formula	case	theory	remark	adsorption energy (negative if bound) [eV]
AlHMe2 adsorbed on α-cristobalite SiO2(101) with 2.4 OSiMe3 and 2.4 OH per nm²	non-dissociative adsorption, θ = 0.61 nm⁻²	r2SCAN+rVV10	not checked against measurements; distant slab atoms move, so it may depend on the cell's size; one of several forms of this termination; counts from the monomer, though the vapour can be largely dimers	-1.15